cubic SiAs2, neutral Si self-interstitial, 24 atoms/cell by PBE => average DOS within approximately ±0.4 eV of the Fermi level 0.246 states/eV per atom
tetragonal tantalum niobium nitride TaNbN (space group P4/nmm), neutral N self-interstitial, 24 atoms/cell by r²SCAN+SOC => average DOS within approximately ±0.4 eV of the Fermi level 0.437 states/eV per atom
Bi-I by r²SCAN+D3(BJ) (remark: doubtful) => average DOS within approximately ±0.4 eV of the Fermi level 0.174 states/eV per atom
hexagonal strontium aluminum gallium germanide Sr4Al3GaGe4 (space group P-6m2) by r²SCAN => average DOS within approximately ±0.4 eV of the Fermi level 0.378 states/eV per atom
TaWMo2Si8 (space group Pmmm) by PBEsol => average DOS within approximately ±0.4 eV of the Fermi level 0.215 states/eV per atom
Mg6GaSb (space group Pmm2) by PBEsol => average DOS within approximately ±0.4 eV of the Fermi level 0.435 states/eV per atom
trigonal tantalum niobium vanadium nitride Ta2NbVN4 (space group P3m1), W-on-Nb substitution (site 2 of 2), 25% W doping by PBEsol => average DOS within approximately ±0.4 eV of the Fermi level 0.306 states/eV per atom
orthorhombic SnWS2Te2 (space group Imm2) by revPBE => average DOS within approximately ±0.4 eV of the Fermi level 0.445 states/eV per atom
hexagonal tungsten molybdenum boride WMoB4 (space group P-6m2) by RPBE => average DOS within approximately ±0.4 eV of the Fermi level 0.274 states/eV per atom
triclinic cobalt nickel silicide CoNiSi4 (space group P-1) by r²SCAN => average DOS within approximately ±0.4 eV of the Fermi level 0.168 states/eV per atom
cubic V3Si by r²SCAN (remark: doubtful) => average DOS within approximately ±0.4 eV of the Fermi level 1.095 states/eV per atom
Ni4AgCuSn2 (space group P4/mmm), Sb substituting for Sn (14-fold site), 25% Sb by r²SCAN => average DOS within approximately ±0.4 eV of the Fermi level 0.555 states/eV per atom
rhombohedral PdAu intermetallic (space group R-3m), Pt-on-Au substitution, -0.5% (0001) biaxial strain ({111} of the parent cubic lattice), 1 out of 16 replaced by LDA (VWN) (remark: doubtful) => average DOS within approximately ±0.4 eV of the Fermi level 0.733 states/eV per atom
orthorhombic Fe3Ir4In intermetallic (space group Pmmm) by PBE => average DOS within approximately ±0.4 eV of the Fermi level 0.950 states/eV per atom, spin polarization P close to the Fermi level -30.42 %, largest on-site spin moment 3.070 μ_B
rhombohedral zirconium titanium nitride ZrTiN2 (space group R-3m), W-on-Zr substitution, site fraction 1/7 by PBEsol => average DOS within approximately ±0.4 eV of the Fermi level 0.396 states/eV per atom
orthorhombic OsB2 (space group Pmmn), P substituting for B, 1 in 16 by LAK => average DOS within approximately ±0.4 eV of the Fermi level 0.204 states/eV per atom